First-principles data

DFT (PBEsol) gives the step along [1-10] on the (110) surface of WSi2 (C11b structure, unreconstructed, one layer high, from the vicinal (1 1 -1) surface with terraces 7.8 Å wide, second lowest-energy edge termination in PBEsol at midway chemical potentials, whose least coordinated atom is Si with 5 neighbours, stoichiometric, mean over the Si atoms with 8 neighbours within 3.13 Å) a z − z_bulk (z along the outward normal of the vicinal surface) of -0.01 Å and an average bond length change relative to bulk of -0.7 %.
HSE06 hybrid DFT gives V_O in a-Ga-Zn-O (Ga:Zn = 2:1) (independent structural model 3 with 168 atoms) (remark: a learned potential made the glass; not checked against measurements; the RPA puts such levels lower in energy) a (+2/0) charge transition level below the conduction band minimum, between the most stable site of each charge state of 0.07 eV.
r2SCAN on r2SCAN+rVV10 geometries predicts that reacted H2O2 (split into 2 × OH (on Si)) on OH/H-terminated Si(100)-(2×1) (one of each per dimer, all OH on the same side of the dimer row) (surface concentration Γ = 0.85 nm⁻²) (remark: other products may be lower) has an E_vac(with adsorbate) − E_vac(without adsorbate) of 0.01 eV.
RPBE//rev-vdW-DF2 predicts that the CH3CH(CH2)OH/Ru(0001) adsorption system (remark: the same calculation in rev-vdW-DF2 missed its lab check) has a formation energy relative to CH4(g), H2O(g) and H2(g) of 3.16 eV.
ωB97M-V/SMD//B3LYP-D4 gives Cl⁻-induced Mo–O bond scission in the MoO3 model cluster MoO2(OH)-OMoO2OH in water (3 additional explicit H₂O, etchant at 1 mol L⁻¹, path starting with binding of the new group at the metal center) (remark: this method missed its lab check; includes the metal's uptake of water; the metal may hold too few waters; forms with a further bridge, which can be much lower, were left out) an electronic energy change on forming the reactant complex from the isolated reactants of -82.6 kJ/mol, an electronic energy of the Mo–Cl bond-forming first transition state with respect to the separated reactants of -52.9 kJ/mol, a relative electronic energy of the intermediate with the bond uncleaved and a new ligand other than water at the metal center (separated reactants = 0) of -67.2 kJ/mol and an electronic energy of the post-reaction complex with respect to the separated reactants of -58.7 kJ/mol.
r2SCAN meta-GGA gives the (22-43) twin interface in WC with the WC-type structure (remark: not checked against measurements) a work of separation of 4.44 J/m2.
scalar-relativistic ωB97M-V predicts that a pair of neutral F and Fe atoms in vacuum (lowest potential curve found, separated-atom asymptote set to zero) (remark: not checked against measurements) has a V(r = 0.4 Å) of 943.1 eV, a V(r = 0.45 Å) of 654.1 eV, a V(r = 0.5 Å) of 460.0 eV, a V(r = 0.6 Å) of 240.1 eV, a V(r = 0.7 Å) of 134.9 eV and a V(r = 0.8 Å) of 80.40 eV.
r2SCAN+rVV10 gives zinc blende AlN co-doped with 12.5% Ca and 12.5% Zr on the cation sites (stress-free, Al36Ca6Zr6N48 SQS supercell, one configuration) an effective coordination number of nitrogen of 3.6 and an average first-shell bond length of N of 1.935 Å.